Task: estimate the r2SCAN+rVV10 result for AgAl(NH3)F4 (space group P21).
Answer: ΔHf -1.99 eV atom⁻¹

Task: estimate the r2SCAN+rVV10 result for cadmium hydroxychloride (space group P3̄m1).
Answer: magnetic moment per atom 0.00 μ_B/atom

Task: estimate the derived from HSE06, and from a hydrogen-like model (on r2SCAN+rVV10's band mass), and from the study of a defect (r2SCAN+rVV10, against HSE06's band edges) result for a Zr dopant on an Al site in InAlN₂ (space group Pna2₁).
Answer: formation energy of ionized Zr with the Fermi level at the conduction band minimum 1.54 eV

Q: What does r²SCAN give for a (110) slab of Ba₃SnO₅ (space group P4/mmm)?
A: The surface energy γ is 0.77 J/m^2.

Task: estimate the derived from HSE06, and from the study of doping limits (r2SCAN+rVV10, against HSE06's band edges) result for Na₄W₅S₂₀ (space group P1).
Answer: doping-limit window width 0.58 eV

Task: estimate the r2SCAN+D4 result for a (111̄) slab of GeSeS (space group Pc) (remark: perhaps lowered by a distortion).
Answer: surface energy γ 0.41 J/m^2

Q: What does r²SCAN give for Cr17FeSi36 (space group P4/mmm) (remark: the magnetic order is undecided)?
A: The magnetic moment per atom is 0.03 μ_B/atom.

Q: What does r2SCAN+U+rVV10 give for Cu₄V₆WTcO₂₄ (space group P2₁/c)?
A: The cell volume per atom is 10.4 Å^3/atom.